First-principles data

r2SCAN on HSE06 geometries gives the Vac$_{\mathrm{Ga}}$ defect in hexagonal GaN (charge -1, spin 1, about Cs symmetry, nucleus: Ga with 4 N at 1.86 to 1.99 Å, 3.32 Å from the atom with the most spin, mean of 2 alike) an e²qQ/h for ⁶⁹Ga of -26.5 MHz and a spin density integrated over the atom's Voronoi cell of -0.002 electrons.